Calculated properties

1. GaAsP2 (Cm, monoclinic): PET-OMat-S+D3(BJ) (machine-learned potential) (remark: without LO-TO splitting) top zone-centre optical mode 354 1/cm
2. Co-Ni-Cu compound CoNiCu (I4mm, tetragonal), (100) facet, t_film = 3.7 Å: r2SCAN calculated band gap E_g 0.00 eV
3. FeGa (Pm-3m), Pb substituting for Ga, 1 in 16: r2SCAN cell length a 2.989 angstrom, average distance from the dopant site to its 8 nearest neighbors 2.761 angstrom, atomic volume change ΔΩ/Ω_0 5.508 %
4. Mo-Mn-Fe-Al compound Mo6MnFeAl4 (I4mm, tetragonal): PBEsol net magnetization 0.06 μB/atom
5. niobium manganese cobalt antimonide Nb2MnCoSb2 (R3m, rhombohedral), platinum-on-cobalt substitution, sublattice concentration 1/4: PW91 (remark: doubtful: it includes the strain energy of another functional's geometry) substitution energy 0.14 eV
6. rutile iridium oxide, neutral oxygen vacancy, supercell of 24 atoms: r2SCAN mean outward relaxation of the nearest neighbours around the defect -0.134 angstrom, max. displacement of host atoms 0.211 angstrom
7. cadmium zinc sulfide CdZnS2 (P3m1, trigonal), (11-20) facet, t_film = 3.9 Å: PBE+D3(BJ) (remark: doubtful: it includes the strain energy of another functional's geometry) surface energy σ 0.47 J m⁻²
8. Si4C3Ge (Pmm2, orthorhombic), aluminum-on-silicon substitution (next to 2 C), sublattice concentration 1/16: rev-vdW-DF2 electronic density of states near the Fermi level (within about 0.4 eV) 0.072 states/eV per atom
9. SnSi2Ge3 (P3m1), Al substituting for Sn (site 1 of 2), 1 in 8: PBEsol (remark: doubtful) net spin magnetisation per cell 0.029 μB, largest on-site spin moment 0.001 μB
10. Co-Cu-Al compound CoCuAl (F-43m, cubic), (110) facet, t_film = 3.9 Å: LDA electronic density of states near the Fermi level (within about 0.2 eV) 0.984 states/eV per atom, spin polarization P close to the Fermi level -46.40 %, largest on-site spin moment 0.585 μB
11. SnSiO4 (P-421m, tetragonal), (100) facet, t_film = 8.9 Å: HSE06@PBE calculated band gap E_g 3.67 eV
12. Cr3Te2Se (P-6m2, hexagonal), (11-20) facet, t_film = 3.8 Å: PBE (remark: doubtful: it includes the strain energy of another functional's geometry) surface energy σ 0.22 J m⁻²
13. Mo-Ru compound MoRu (P-6m2, hexagonal), (11-20) facet, t_film = 6.9 Å: r2SCAN (remark: doubtful: it includes the strain energy of another functional's geometry) surface energy σ 2.80 J m⁻²
14. Pt-In-Al compound PtInAl (F-43m, cubic): LDA (remark: doubtful) electronic density of states near the Fermi level (within about 0.4 eV) 0.423 states/eV per atom
15. MgAlInTiN4 (P3m1, trigonal): HSE06 calculated band gap E_g 1.25 eV
16. potassium aluminum indium telluride K2AlInTe4 (I-42m, tetragonal): GW (G0W0 from PBEsol) calculated band gap E_g 2.16 eV